{"compound": "Ca(SH)Br", "space_group": "P63mc", "method": "r²SCAN+rVV10", "ΔEf [eV atom⁻¹]": -1.52}
{"compound": "K6BaBr8", "space_group": "Fm-3m", "method": "r²SCAN+rVV10", "ΔEf [eV atom⁻¹]": -2.06}
{"compound": "Cu3Ni4NbO12", "space_group": "Im-3", "method": "r²SCAN+U", "ΔEf [eV atom⁻¹]": -1.10}
{"compound": "FrNaTe", "space_group": "P4/nmm", "method": "r²SCAN+rVV10", "ΔEf [eV atom⁻¹]": -1.20}
{"compound": "Sr2SnGe3", "space_group": "Pnma", "method": "DFT-r2SCAN", "ΔEf [eV atom⁻¹]": -0.52}
{"compound": "K3Fe2Se4", "space_group": "Pnma", "method": "r²SCAN+rVV10", "ΔEf [eV atom⁻¹]": -1.02}
{"compound": "YCoRhGe2", "space_group": "I-4m2", "method": "DFT-r2SCAN", "ΔEf [eV atom⁻¹]": -0.74}
{"compound": "Sc3AgGa2", "space_group": "P-3m1", "method": "DFT-r2SCAN", "ΔEf [eV atom⁻¹]": -0.54}
{"compound": "K3PdH3", "space_group": "P42/mnm", "method": "DFT-r2SCAN", "ΔEf [eV atom⁻¹]": -0.29}
{"compound": "VMoGaC", "space_group": "P-3m1", "method": "DFT-r2SCAN", "ΔEf [eV atom⁻¹]": -0.35}
{"compound": "Sr2Zn5Sn", "space_group": "Cmcm", "method": "DFT-r2SCAN", "ΔEf [eV atom⁻¹]": -0.33}
{"compound": "Mg2PtBi", "space_group": "P4/mmm", "method": "DFT-r2SCAN", "ΔEf [eV atom⁻¹]": -0.49}
{"compound": "Ag9Zn2Sn", "space_group": "P4/mmm", "method": "DFT-r2SCAN", "ΔEf [eV atom⁻¹]": 0.01}
{"compound": "NbV2", "space_group": "P63/mmc", "method": "DFT-r2SCAN", "ΔEf [eV atom⁻¹]": -0.06}
{"compound": "Ca2Co3Ge5", "space_group": "C2/c", "method": "DFT-r2SCAN", "ΔEf [eV atom⁻¹]": -0.36}
{"compound": "lead orthosilicate", "space_group": "C2/c", "method": "DFT-r2SCAN", "ΔEf [eV atom⁻¹]": -2.05, "expt.": "Pb2SiO4 (phase not stated): formation enthalpy = -1363.1 kJ/mol (298 K)"}
{"compound": "Y2Cr3Si4", "space_group": "P21/c", "method": "DFT-r2SCAN", "ΔEf [eV atom⁻¹]": -0.46}
{"compound": "V4Ni5", "space_group": "I4/mmm", "method": "DFT-r2SCAN", "ΔEf [eV atom⁻¹]": -0.13}
{"compound": "TiVIr2", "space_group": "Cmcm", "method": "DFT-r2SCAN", "ΔEf [eV atom⁻¹]": -0.80}
{"compound": "ScZrTe3", "space_group": "C2/m", "method": "r²SCAN+rVV10", "ΔEf [eV atom⁻¹]": -1.19}
{"compound": "ScHf2Pd9", "space_group": "P4/mmm", "method": "DFT-r2SCAN", "ΔEf [eV atom⁻¹]": -0.90}
{"compound": "CrPd14Bi", "space_group": "P4/mmm", "method": "DFT-r2SCAN", "ΔEf [eV atom⁻¹]": -0.09}
{"compound": "C7H9NO2", "space_group": "P-1", "method": "r²SCAN+rVV10", "ΔEf [eV atom⁻¹]": -0.26}
{"compound": "SrCa5Ga6", "space_group": "Cmmm", "method": "DFT-r2SCAN", "ΔEf [eV atom⁻¹]": -0.46}